{"formula": "gas-phase dissociative electron attachment e⁻ + Ru(CO)(tBu-dad) → Ru(tBu-dad)⁻ + CO", "case": "tBu-dad: 1,4-di-tert-butyl-1,4-diazabutadiene", "xc": "r²SCAN-D4//ωB97X-D3(BJ)", "remark": "not checked against measurements; a ground state's spin is unsure", "0 K thermochemical threshold energy [eV]": 2.15}
{"formula": "gas-phase dissociative ionization e⁻ + Se(NH2)(OtBu) → Se(NH2)⁺ + OtBu + 2 e⁻", "xc": "r²SCAN-D4//ωB97X-D3(BJ)", "remark": "not checked against measurements", "0 K thermochemical threshold energy [eV]": 10.72}
{"formula": "gas-phase dissociative electron attachment e⁻ + V(O)Et3 → V(O)Et2⁻ (rearranged) + C2H5", "xc": "ωB97M-V//ωB97X-D3(BJ)", "remark": "not checked against measurements", "0 K thermochemical threshold energy [eV]": 0.68}
{"formula": "gas-phase dissociative ionization e⁻ + AsH2(hmds) → AsH(hmds)⁺ + H + 2 e⁻", "case": "hmds: bis(trimethylsilyl)amido", "xc": "r²SCAN-D4//ωB97X-D3(BJ)", "remark": "not checked against measurements", "0 K thermochemical threshold energy [eV]": 9.42}
{"formula": "gas-phase dissociative electron attachment e⁻ + AlMe2(CH2tBu) → AlMe(CH2tBu) + CH3⁻", "xc": "CCSD(T)//ωB97X-D3(BJ)", "remark": "not checked against measurements", "0 K thermochemical threshold energy [eV]": 3.47}
{"formula": "the gas-phase dissociative electron attachment e⁻ + Y(NH2)(NMe2)2 → Y(NMe2)2 + NH2⁻", "xc": "B2GP-PLYP-D3(BJ)//ωB97X-D3(BJ)", "remark": "not checked against measurements", "0 K thermochemical threshold energy [eV]": 3.47}
{"formula": "the gas-phase dissociative ionization e⁻ + SiMe3(CF3) → SiMe2(CF3) + CH3⁺ + 2 e⁻", "xc": "CCSD(T)//ωB97X-D3(BJ)", "remark": "not checked against measurements", "0 K thermochemical threshold energy [eV]": 13.82}
{"formula": "gas-phase dissociative electron attachment e⁻ + Cu(acac)(py) → Cu(acac)⁻ + pyridine", "case": "acac: acetylacetonato, py: pyridine", "xc": "PBE0-D3(BJ)//ωB97X-D3(BJ)", "remark": "not checked against measurements", "0 K thermochemical threshold energy [eV]": 0.95}
{"formula": "gas-phase dissociative electron attachment e⁻ + MoCpMe(CO) → MoMe(CO)⁻ + Cp", "xc": "CCSD(T)//ωB97X-D3(BJ)", "remark": "not checked against measurements; some of this molecule's thresholds have a large triples correction; a ground state's spin is unsure", "0 K thermochemical threshold energy [eV]": 3.09}
{"formula": "gas-phase dissociative ionization e⁻ + Y(OH)(OEt)2 → Y(OEt)2⁺ + OH + 2 e⁻", "xc": "CCSD(T)//ωB97X-D3(BJ)", "remark": "not checked against measurements", "0 K thermochemical threshold energy [eV]": 10.73}
{"formula": "dissociative electron attachment to gas-phase Cr(CO)₄(PH₃) producing Cr(CO)₃(PH₃)⁻ and CO", "xc": "ωB97M-V//ωB97X-D3(BJ)", "remark": "not checked against measurements; the double hybrid and the other functionals disagree", "0 K thermochemical threshold energy [eV]": 0.51}
{"formula": "gas-phase dissociative ionization e⁻ + Co(EtCp)F → Co(EtCp) + F⁺ + 2 e⁻", "xc": "ωB97M-V//ωB97X-D3(BJ)", "remark": "not checked against measurements", "0 K thermochemical threshold energy [eV]": 22.84}
{"formula": "the gas-phase dissociative ionization e⁻ + RuCpEt → RuCp + C2H5⁺ + 2 e⁻", "xc": "CCSD(T)//ωB97X-D3(BJ)", "remark": "not checked against measurements; some of this molecule's thresholds have a large triples correction", "0 K thermochemical threshold energy [eV]": 11.39}
{"formula": "gas-phase dissociative electron attachment e⁻ + InCl(NMe3) → In(NMe3)⁻ (as loosely held pieces) + Cl", "xc": "PBE0-D3(BJ)//ωB97X-D3(BJ)", "remark": "not checked against measurements", "0 K thermochemical threshold energy [eV]": 4.41}
{"formula": "gas-phase dissociative electron attachment e⁻ + TeMe(NHtBu) → TeMe⁻ + NHtBu", "xc": "PBE0-D3(BJ)//ωB97X-D3(BJ)", "remark": "not checked against measurements", "0 K thermochemical threshold energy [eV]": 0.37}
{"formula": "the gas-phase dissociative ionization e⁻ + Hdmamp → dmamp + H⁺ + 2 e⁻", "case": "parent molecule: 1-dimethylamino-2-methyl-2-propanol, dmamp: 1-dimethylamino-2-methyl-2-propoxyl radical", "xc": "CCSD(T)//ωB97X-D3(BJ)", "0 K thermochemical threshold energy [eV]": 18.16}